We ran DFT-r2SCAN on TiW3 (R-3m) and found that its volume per atom is 15.8 Å³ per atom.
When Cd2MgZnTe4 (Amm2) is calculated with DFT-HSE06, the volume per atom is 33.2 Å³ per atom.
When CuZnGaS3 (Cm) is calculated with DFT-PBEsol, the volume per atom is 18.6 Å³ per atom.
When ZnInNO (Pca21) is calculated with DFT-PBEsol, the volume per atom is 13.7 Å³ per atom.
When Mn3FeB4 (Pm) is calculated with DFT-PBEsol, the volume per atom is 8.0 Å³ per atom.
When CuAsO4 (I41md) is calculated with DFT-PBEsol, the volume per atom is 9.7 Å³ per atom.
When L10 CoNi (P4/mmm) is calculated with PET-OMat-S (machine-learned potential), the volume per atom is 10.8 Å³ per atom.
We ran DFT-r2SCAN on IrSb2 (P21/c) and found that its volume per atom is 22.4 Å³ per atom.